Calculated properties

Formula, Functional, Remark, Result
BaSb₂O₆(101̄1) with an AlP(110) overlayer, r2SCAN+rVV10 with HSE06 band edges, -, valence offset (film less substrate) 3.38 eV; conduction offset (film less substrate) 0.783 eV
"SmRh(100)/InS(010), lattice match 2", r2SCAN+rVV10, this method failed a lab check: work of separation, work of separation 2.75 J/m²
MoP(0001)/CaF₂(111) stack, r2SCAN+rVV10 with HSE06 band edges, this method failed a lab check: a barrier's change between two metals on one substrate, electron barrier 2.60 eV; hole barrier 6.89 eV
Ti₄O₅(101)/Mg₃P₂(110) stack, r2SCAN+rVV10 with HSE06 band edges, this method failed a lab check: a barrier's change between two metals on one substrate, electron barrier 0.297 eV; hole barrier 1.93 eV